DFT results

[DFT-r2SCAN] CaHPO4 [Cc]: enthalpy of formation = -2.56 eV atom⁻¹; vs experiment: CaHPO4 (triclinic, P-1): formation enthalpy = -1820 kJ/mol (298 K)
[DFT-r2SCAN] Ni2 Sb2 Tb1 [P4/nmm, tetragonal]: enthalpy of formation = -0.61 eV atom⁻¹
[DFT-r2SCAN] C2 Ta1 Tb1 [R3̄m, rhombohedral]: enthalpy of formation = -0.62 eV atom⁻¹
[DFT-r2SCAN] beryllium nitride (Be₃N₂) [Ia3̄, cubic]: enthalpy of formation = -1.22 eV atom⁻¹; vs experiment: formation enthalpy = -140.9 kcal/mol (α, 298 K)
[DFT-r2SCAN] Ag2CdIn2S5 [P21]: enthalpy of formation = -0.61 eV atom⁻¹
[r²SCAN+rVV10] Cs3 H4 K1 [I4̄3m, cubic]: enthalpy of formation = -0.27 eV atom⁻¹
[DFT-r2SCAN] F1 N3 Ta2 [C2/m, monoclinic]: enthalpy of formation = -1.69 eV atom⁻¹
[DFT-r2SCAN] Au4 Mg1 Mn1 Zn2 [R3̄m, rhombohedral]: enthalpy of formation = -0.35 eV atom⁻¹
[r²SCAN+rVV10] Br1 Ga1 Se3 Zn2 [P1, triclinic]: enthalpy of formation = -0.82 eV atom⁻¹
[DFT-r2SCAN] B1 Hf1 In1 [P3̄m1, trigonal]: enthalpy of formation = -0.58 eV atom⁻¹
[DFT-r2SCAN] anatase titanium dioxide [I4₁/amd, tetragonal]: enthalpy of formation = -3.34 eV atom⁻¹; vs experiment: formation enthalpy = -218.1 kcal/mol, or -3.153 eV/atom (anatase, 298 K)
[DFT-r2SCAN] CaAlSi [P63/mmc], no spin: enthalpy of formation = -0.45 eV atom⁻¹